Computed values

LDA run on rhombohedral zinc sulphide (R-3m, #166) finished: theoretical band gap = 1.83 eV [measured: ZnS (phase not stated): band gap 3.68 eV (bulk, approximate value)]
r²SCAN run on orthorhombic Pb3ZnS4 (Amm2, #38) finished: V/N = 24.7 A^3/atom
HSE run on tetragonal Ta2Sn (I4/mmm, #139) finished: ΔE_f = -0.10 eV per atom
PET-MAD-S 1.6 (machine-learned potential) run on rhombohedral In5Ga2P5As2 (R3m, #160), biaxial ε_∥ = +1.5%, (0001) plane finished: lowest zone-centre optic mode frequency (negative when imaginary) = 30.19 cm⁻¹
r²SCAN run on monoclinic Li2CaCd2Te4 (C2/m, #12) finished: lowest zone-centre optic mode frequency (negative when imaginary) = 37.40 cm⁻¹, direction-averaged optical dielectric constant = 6.153, n_avg (long-wavelength limit, mean over directions) = 2.481
HSE run on orthorhombic ScCoC2 (Amm2, #38) finished: V/N = 10.3 A^3/atom
r²SCAN run on trigonal TiMo3Si2C6 (P3m1, #156), +1.5% strain applied along the [0001] axis (remark: without LO-TO splitting) finished: highest phonon wavenumber at q = 0 (without LO–TO splitting) = 748 cm⁻¹
HSE run on cubic Ca7MgSi4 (P-43m, #215) finished: ΔE_f = -0.42 eV per atom
HSE run on open-framework Si (Si24) (Cmcm), -1% biaxial strain in the (010) plane finished: longest Si–neighbour distance in the first coordination sphere = 2.367 Å, (010) out-of-plane strain = 0.406 %
PBEsol+D3(BJ) run on Na2GaF5 (P4/mmm) finished: ΔE_f = -2.62 eV per atom
GGA-PBEsol run on ZnO2 (Pa-3), -4.5% biaxial strain in the (001) plane, other dimensions held finished: static dielectric constant = 9.2
HSE12s run on CoPdSi (P4/nmm) finished: V/N = 12.2 A^3/atom